tetragonal strontium titanium trioxide, Y substituting for Ti, defect charge of -1; r2SCAN (remark: such values missed their lab check, which had only other elements); initial-state Sr 3d core-level binding-energy shift relative to the perfect crystal, averaged over 2 atoms 3.4 Å from the defect center: 0.12 eV; initial-state Sr 3d core-level binding-energy shift relative to the perfect crystal, averaged over 6 atoms 3.5 Å from the defect center: 0.01 eV; initial-state Ti 2p core-level binding-energy shift relative to the perfect crystal, averaged over 3 atoms 3.9 Å from the defect center: -0.16 eV